Within r²SCAN, NiB in contact with 6H-SiC(0001) is found to have an interfacial energy σ of 1.45 J/m2.
Zr3In on InP(001) was studied in r²SCAN, where its interfacial energy σ equals -0.99 J/m2.
Within r²SCAN, WSi2 in contact with Ga2AsP(110) is found to have an interfacial energy σ of 1.90 J/m2.
Within r²SCAN, Pd2Ga in contact with 6H-SiC(0001) is found to have an interfacial energy σ of 1.44 J/m2.